{"compound": "VB2O4", "space_group": "C2/c", "method": "r²SCAN+U", "theoretical bandgap [eV]": 3.66}
{"compound": "Th4PS3", "space_group": "#221", "method": "derived from the RPA on the volume (on r²SCAN's orbitals)", "RPA partial density of Th [g/cm3]": 8.26}
{"compound": "KScSiO4(10-10) surface", "space_group": "#159", "method": "r²SCAN", "IP [eV]": 4.96}
{"compound": "Ag2SiF6", "space_group": "C2/m", "method": "r²SCAN", "magnetization M [μB per atom]": 0.00}